Computed values

Within r2SCAN+rVV10, the band of the skeletal bend at C bonded to C and three F (mixed with the symmetric C-F stretch of CF bonded to C and two F; skeletal bend at C bonded to C and two O; the highest in wavenumber of 4 such; one mode per cell) at the reacting site after the step OH* + CF3COOH → O2CCF3* + H2O on hydroxyl-terminated monoclinic HfO2(-111) with 2.3 terminal and 2.3 bridged OH per nm² (A_cell = 1.3 nm²) (remark: the product may have lower forms) is found to have a relative contribution of the named vibration to the band of 38 %. F on O's site next to a vacancy of Hf in HfSiO4 (space group I41/amd) (charge 0, spin 1/2, about C1 symmetry, nucleus: O with 1 Si at 1.69 Å and 1 Hf at 2.39 Å, with the most spin) was studied in DFT-HSE06 (remark: this charge is never the stable one), where its smallest-magnitude principal value of the ¹⁷O hyperfine tensor equals 89.9 MHz, its ¹⁷O HFC principal value Aii (second largest in magnitude) equals 93.2 MHz, its ¹⁷O A-tensor eigenvalue of largest magnitude equals -303 MHz and its core correction A1c to the ¹⁷O Fermi-contact hyperfine coupling equals 111 MHz. The reaction N-Zr(NH2)(NMe2)2* + NH3 → N-Zr(NH2)2(NMe2)* + HNMe2 (co-reactant's ligand exchange; following N-H* + Zr(NMe2)4 → N-Zr(NMe2)3* + HNMe2 and then N-Zr(NMe2)3* + NH3 → N-Zr(NH2)(NMe2)2* + HNMe2; the grafted Zr is bonded to one NH and one NH2 of the surface) on β-Si3N4(0001) slab with 6.0 NH2 and 6.0 NH surface sites per nm² (lateral cell size 1.50 nm²) was studied in HSE06-D3(BJ)//r2SCAN+rVV10 (remark: not checked against measurements; includes a rearrangement of the surface), where its reactant adsorption energy (negative if bound) equals -0.59 eV. Sc-doped m-Hf0.75Zr0.25O2 (P21/c), 12.5 cat% Sc, with 3.12% compensating O vacancies (relaxed lattice parameters and positions (zero stress), one Hf21Zr7Sc4O62 SQS, no configurational averaging) was studied in r2SCAN+rVV10 (remark: not checked against measurements), where its shortest axis of the pseudocubic unit cell equals 5.123 angstrom, its bpc (apc ≤ bpc ≤ cpc) equals 5.169 angstrom and its long-axis lattice parameter of the pseudocubic cell equals 5.274 angstrom. the decomposition of adsorbed Al(N(CH3)2)(Me-amd) to adsorbed Al(Me-amd) and adsorbed N(CH3)2 on the Al/Ru-terminated (110) surface of RuAl (Me-amd: N,N'-dimethylacetamidinate) was studied in rev-vdW-DF2 (remark: this method missed its lab check), where its forward activation barrier from the adsorbed reactant equals 0.76 eV. the aqueous cleavage of the Si-O bond of SiF3-OSi(OH)3 (a cluster model of SiO2) by water (1 further explicit water, in pure water, associative path) was studied in ωB97M-V/SMD//B3LYP-D4 (remark: this method missed its lab check), where its ΔG‡ of TS4 (Si–O bond scission) measured from the separated reactants at 25 °C equals 36.5 kJ/mol and its ΔG of the product complex vs. separated reactants (25 °C) equals 26.2 kJ/mol. Within DFT-r2SCAN, nickel at the coincidence-lattice interface between Rh(111) and the N-terminated (000-1) face of wurtzite-structure AlN (solute coverage 1 atom per 0.75 nm², 4:3 coincidence cell, 30° rotation, AlN strained -0.1% and -0.1%) (remark: not checked against measurements; an idealized interface, with no sites tried inside the AlN) is found to have a ΔE_seg for the most stable segregation site, bulk Rh substitutional reference (negative = attractive) of -0.37 eV. the aqueous conversion of [In(C2H3N3)2(OH)(H2O)3]²⁺ (octahedral, singlet, ligand bound by 2 ring N, protonated at ring N ×2) to [In(C2H3N3)2(OH)(H2O)4]²⁺ (pentagonal bipyramidal, singlet, ligand bound by 2 ring N, protonated at ring N ×2) (balanced by liquid water; ligand, in any protonation state: 1,2,4-triazole) was studied in PBE0-D3(BJ)/SMD//B3LYP-D4 with no outer waters (remark: not checked against measurements), where its standard Gibbs free energy change at 25 °C equals 10.8 kJ/mol. Within DFT-r2SCAN, an extra Mo atom in amorphous ZrSiO4 (charge +3, mean over cells' lowest sites) (remark: this method missed its lab check; a learned potential made the glass) is found to have a nearest-neighbour distance from Mo of 2.02 angstrom. Within HSE06 on r2SCAN geometries, an O atom (bonded to 3 In and 1 Ga; 2.61 Å from the defect) at an O vacancy with one H 3.3 Å away (charge -1; as H on metal; the missing O was bonded to 2 Ga and 1 Zn; the metals nearest to the vacant site are Ga at 1.6 Å, In at 2.0 Å, Ga at 2.2 Å, Zn at 3.3 Å and In at 3.7 Å) in amorphous In-Ga-Zn-O (In:Ga:Zn = 10:1:1) (remark: such values missed their lab check; a learned potential made the glass; it may ionize in a larger cell; metals trap two of the electrons, and in HSE06 such forms are almost never as stable as charge +1; includes a lasting rearrangement of the glass) is found to have a ¹⁷O quadrupole coupling C_Q (eQV_zz/h) of -3.90 MHz. Within r2SCAN+rVV10, a sulfur adatom on gold (100) (remark: this method missed its lab check on barriers) is found to have a hopping diffusion barrier E_hop along the lowest-barrier direction of 0.443 eV. A Li atom occupying an Al lattice site next to a missing N atom (Li_Al–v_N) in AlN (aluminum nitride) (charge 0, spin 1/2, about Cs symmetry, nucleus: N with 4 Al at 1.85 to 1.91 Å, 1.85 Å from the atom with the most spin, mean of 2 alike, the lower in isotropic coupling's size of 2 such) was studied in r2SCAN on HSE06 geometries, where its ¹⁴N NQCC equals 0.48 MHz and its spin density integrated over the atom's Voronoi cell equals 0.029 electrons. Within optB88-vdW//rev-vdW-DF2, SiBr/Mo3Si(110) (Si-terminated, Si precoverage 17.7 nm⁻²) (lateral cell area: 1.35 nm²) (remark: the same calculation in rev-vdW-DF2 missed its lab check on clean surfaces; the surface itself rearranges; the search may have missed a lower arrangement of the layer) is found to have an E_form (ref. SiH4(g), HBr(g), H2(g)) of -1.49 eV and a change in adsorption energy relative to the clean surface (positive = weaker binding) of 0.00 eV. Within r2SCAN+rVV10, isolated Nb atom on substrate-free 1T-PtS2 single layer with a cross-layer S vacancy pair on nearest-neighbour top and bottom sites (at the energy maximum along the penetration reaction coordinate) is found to have an absolute out-of-plane displacement from the sheet mid-plane of 0.46 angstrom, a Bader charge on the Nb atom of 1.67 e, an atomic moment of niobium by Hirshfeld analysis of 0.27 Bohr magnetons, a total magnetization of 1 Bohr magnetons, a shortest Nb-Pt distance of 2.37 angstrom and a shortest Nb-S distance of 2.38 angstrom. Within DFT-HSE06, a Si atom occupying a La lattice site (Si_La) in hexagonal lanthanum oxide (space group P-3m1, #164) (charge 0, spin 1/2, about Cs symmetry, nucleus: La with 7 O at 2.35 to 2.74 Å, 8.64 Å from the atom with the most spin) (remark: hardly checked against measurements for such a metal; this charge is never the stable one; probably depends on the cell's size; the orbital term is left out, and may be large; the isotropic part lacks core polarization) is found to have a ¹³⁹La isotropic hyperfine coupling constant of 12.5 MHz and an anisotropic HF constant b of ¹³⁹La (defined by A∥ = a + 2b) of -0.25 MHz. Within DFT-r2SCAN, an In atom (neighbours O at 2.01, 2.08, 2.24 and 2.30 Å; nearest metal Ga at 2.82 Å; 2.66 Å from the defect) with the most spin in its sphere at an O vacancy holding one H (charge 0; as H on metal; the missing O was bonded to 1 In and 2 Ga; nearest metals Ga at 2.0 Å, Ga at 2.3 Å, In at 2.4 Å, In at 2.7 Å and In at 3.5 Å) in amorphous In-Ga-O with In:Ga = 1:1 (remark: not checked against measurements; a learned potential made the glass; this method's Ga and In couplings were 30 to 70% too small in two measured radicals; the isotropic part lacks core polarization; this form is never the stable one in HSE06) is found to have a ¹¹⁵In isotropic hyperfine coupling constant of 2786 MHz, an A_min(¹¹⁵In) (hyperfine principal value of smallest magnitude) of 2702 MHz, a second-strongest principal hyperfine coupling to the indium-115 nucleus of 2711 MHz and a ¹¹⁵In hyperfine interaction along the principal axis of strongest coupling of 2945 MHz. Within DFT-HSE06, interstitial O next to interstitial O in InGaZnO4 (space group P2/m) (with its cations ordered, net spin 1 μB at charge -1 and 0 μB at charge -2) (remark: one charge is never the lowest (negative U); the pair isn't bound at some charges; such energies were too low in their lab check) is found to have a vertical photoionisation energy for electron release from charge state -2 of 2.07 eV and a vertical emission energy for radiative hole capture at charge state -2 of 0.95 eV. The reaction La(NH2)3* → La vacancy + La(NH2)3(g) at a top La atom (originally bonded to 8 Cl) on (10-10) facet of LaCl3 (A = 1.96 nm² per surface cell) was studied in rev-vdW-DF2//r2SCAN+rVV10 (remark: not checked against measurements; a state may be metastable), where its energy cost of releasing the etch product from the surface into the gas phase equals 4.67 eV. A Zn atom (bonded to 4 O; 2.87 Å from the defect) at an O vacancy holding two H (charge +2; as one H on metal and a hydroxyl; the missing O was bonded to 4 In; nearest metals In at 2.2 Å, In at 2.2 Å, In at 2.5 Å, Zn at 3.0 Å and In at 3.1 Å) in amorphous In-Ga-Zn oxide (In:Ga:Zn = 2:1:3) was studied in LAK on r2SCAN geometries (remark: such values missed their lab check; a learned potential made the glass; includes a lasting rearrangement of the glass; the sign means little, as η is near 1), where its ⁶⁷Zn quadrupolar coupling constant C_Q equals -22.8 MHz. Decohesion at a (0001) layer of tantalum atoms substituting for cobalt in Co (cobalt) (space group P63/mmc, #194) (4.78 Ta atoms/nm² (1 per 4 primitive surface cells), charge-neutral supercell, cleaved between atomic layers 1.98 Å apart) was studied in DFT-PBEsol (remark: not checked against measurements), where its energy per unit cross-sectional area to cleave into two relaxed surfaces equals 5.03 J m-2. Within HSE06 + one-dimensional multiphonon theory, F on O's site next to a vacancy of O in alpha-quartz SiO2 (space group P3221) (net spin 0 μB at charge +1 and 1 μB at charge 0) (remark: one vibration describes it poorly; from an extrapolated curve; near or past the s-wave limit, so it only shows fast capture; depends on where the coupling is taken; such values missed their lab check badly, and real capture can be far faster) is found to have a direct multiphonon electron capture cross-section at 300 K, charge state +1 of 5.2e-13 cm², a direct multiphonon electron capture cross-section at 150 K, charge state +1 of 9.6e-13 cm², a direct multiphonon electron capture cross-section at 450 K, charge state +1 of 3.7e-13 cm², a nonradiative electron capture coefficient at 300 K, direct multiphonon emission, for a center initially in charge state +1 of 8.6e-06 cm³/s and an Ea of the electron capture cross section around 300 K, defect initially in charge state +1 of -0.02 eV. A surface O atom (bonded to H and 2 Al, and to Ti of the adsorbate; donating 2 H bonds to O; 0.2 Å above the adsorbate-free surface's top heavy atom) beside intact adsorbed Ti(OMe)4 on hydroxyl-terminated α-Al2O3(0001) at a bridging OH coverage of 15.3 nm⁻² (0.73 nm⁻² coverage) was studied in HSE06 ΔSCF on r2SCAN+rVV10 geometries (remark: its lab check passed, but had no case like this), where its O 1s core ionization energy (relative to the vacuum level of the surface with no adsorbate, calibrated using one experimental peak) equals 535.85 eV and its ΔBE(O 1s) vs. the substrate peak equals 1.70 eV. Ti at an interstitial site (Ti_i) in TaN (tantalum nitride) (space group P-62m, #189) was studied in RPBE on r2SCAN geometries (remark: not checked against measurements; may not be converged with the cell's size), where its dissolution energy of Ti, referenced to bulk Ti equals 8.08 eV. Within HSE06+rVV10 on r2SCAN+rVV10 geometries, lone strontium atom on a free-standing one-layer 1H-WS2 membrane with a small pore of two neighbouring missing S columns (adsorption site, 77-atom periodic sheet) is found to have a HOMO energy referenced to vacuum at the atom-bearing face of -4.86 eV and an absolute LUMO level on the vacuum scale, atom side of -3.68 eV. the reaction N2H4* → 2 NH2* on Ir(211) precovered with 1.6 acac per nm² (1.82 nm² cell, acac: acetylacetonate) was studied in rev-vdW-DF2 (remark: this method missed its lab check on clean surfaces' barriers; the layer rearranges into a higher form than its reference, and a lower one may exist; the layer has a lower arrangement that the search missed; the search may have missed a lower arrangement of the layer), where its forward activation barrier from the adsorbed reactant equals 0.32 eV. Within r2SCAN ΔSCF on r2SCAN+rVV10 geometries, a C atom (in C2H5; bonded to 3 H and C) of reacted GaEt3 (split into C4H10Ga (on Ge) and C2H5 (on Si)) on bare Si0.5Ge0.5(100), with buckled dimers (p(2×2)) (coverage 0.82 per nm²) (remark: its lab check passed, but had no case like this; one random arrangement of the alloy; other products may be lower) is found to have a C 1s core ionization energy (relative to the vacuum level of the surface with no adsorbate, calibrated using one experimental peak) of 289.40 eV. Within optB88-vdW//rev-vdW-DF2, CH3C(C)O* dissociation to CH3CC* + O* on the Si-terminated (011) surface of MnP-type RhSi, axes ordered b < a < c, with a precoverage of 15.2 Si per nm² (lateral cell area: 1.58 nm²) (remark: the same calculation in rev-vdW-DF2 missed its lab check on clean surfaces' barriers; the barrier may be too high, as the path starts above the reactants' lowest state; the surface itself rearranges; the clean surface was searched harder than the layer) is found to have a change in transition-state energy from the clean surface, with both energies relative to the gas of -0.61 eV. Within r2SCAN+rVV10, one Kr atom on free-standing monolayer 1H-MoS2 with a hole of one ring (three Mo and three S columns) (physisorbed configuration) is found to have a distance from the centre plane of the sheet of 0.06 angstrom, a lateral dist. to defect center of 0.02 angstrom, a Kr Bader charge of -0.04 e, a minimum interatomic distance d_min between guest krypton and the sheet's molybdenum of 3.63 angstrom, a greatest distance by which a membrane atom is displaced of 0.03 angstrom and a total spin moment Ms of 0.00 Bohr magnetons. Within RPBE, Mn diffusion along the coincidence interface of Cu(111) with bcc Ta(110) (14:10 coincidence cell, rotation angle 10.2°, Ta strained by 3.1% and -2.7%) (remark: the same calculation in r2SCAN missed its lab check; an idealized interface; may depend on the cell's width) is found to have a migration energy of the Mn–vacancy pair on Cu sites along [-101] of 0.95 eV and a migration energy of the Mn–vacancy pair on Cu sites along [1-21] of 0.95 eV. Within r2SCAN-D4/SMD//B3LYP-D4, the wet-etch step in which aqueous OH⁻ breaks the Sc-O bond of the Sc2O3 cluster model ScF2(H2O)-OSc(OH)2(H2O) (3 more waters included explicitly, 1 mol dm⁻³ etchant, proceeds by hydrolysis) (remark: this method missed its lab check; the metal has fewer neighbors than in many solids, so may react far more easily than its film; the metal may hold too few waters; ωB97M-V's barriers on metals are below measured ones; forms with a further bridge, which can be much lower, were left out) is found to have a Gibbs energy of activation at 25 °C taken as the largest increase from the reactants or any preceding minimum of 34.9 kJ/mol and a per-bond log10 TST rate (rate in s⁻¹) for 1 M etchant at T = 25 °C of 6.7. Within DFT-r2SCAN, an O atom (bonded to 1 In and 2 Zn; 2.71 Å from the defect) at interstitial H (charge -1; as a hydroxyl; nearest metals Ga at 2.5 Å, In at 2.7 Å, In at 3.0 Å, Ga at 3.1 Å and Zn at 3.1 Å) in amorphous In-Ga-Zn oxide (In:Ga:Zn = 1:2:1) (remark: not checked against measurements; a learned potential made the glass; it may ionize in a larger cell; metals trap two of the electrons, and in HSE06 such forms are almost never as stable as charge +1; without the cell's charged background, about 0.2 eV higher per unit of positive charge; with the core hole its sign may differ) is found to have an initial-state contribution to the O 1s binding energy shift from the average over O atoms in the defect-free film of -0.40 eV and an O 1s binding energy shift without final-state effects, relative to the same atom in the absence of the defect of -0.13 eV. A (775) slab of Ni (nickel) (space group Fm-3m, #225) (vicinal to (111), no surface reconstruction) was studied in LDA on rescaled PBEsol geometries (remark: not checked against measurements), where its surface energy equals 2.69 J m-2. In the lab, Ni (Fm-3m) shows a mean surface energy of 2.3 J/m².